First-principles data

crystal, case, functional, remark, result
clean Pt(111), "N atom (bonded to 2 C and Si, and to Pt of the surface; one of 2 alike) of intact adsorbed SiMe2(NMe2)2, coverage 0.94 × 10¹⁴ cm⁻²", RPBE ΔSCF on r²SCAN+rVV10 geometries, "its lab check passed, but had no case like this", "N 1s binding energy (referenced to the Fermi level, calibrated to one measured line) 399.37 eV"
orthorhombic Sb₂S₃, Mg interstitial, r²SCAN+rVV10 with HSE06 band edges, a lower state may be missing, (0/2+) defect level above the top of the valence band 1.34 eV; (0/2+) defect level below the bottom of the conduction band 0.49 eV